At the r2SCAN level, an O atom (bonded to 1 In, 1 Ga and 3 Zn; 3.21 Å from the defect) at an O vacancy holding two H (charge +2; as one H on metal and a hydroxyl; the missing O was bonded to 1 Ga and 3 Zn; nearest metals Zn at 1.8 Å, Zn at 1.9 Å, Zn at 2.7 Å, Ga at 3.1 Å and In at 3.4 Å) in amorphous InGaZnO4 (remark: such values missed their lab check; a learned potential made the glass) shows a ¹⁷O quadrupole coupling constant (C_Q) of -2.82 MHz and an EFG asymmetry parameter η of 0.81.